First-principles data

Formula	System	Functional	Remark	(+2/+1) charge transition level above the VBM of ZnO [eV]	(+2/0) charge transition level above the VBM of ZnO [eV]
near-interfacial O vacancy in the am-Al<sub>2</sub>O<sub>3</sub>/ZnO(11-20) heterostructure	5.3 Å into the amorphous Al2O3 from interface 1, at a site bonded to 3 Al	HISS	one site in one model; one charge is only metastable; includes a wider rearrangement of the stack; not converged with the cell's size; a lower structure may be missing; the same calculation in HSE06 missed its lab check	5.19	4.28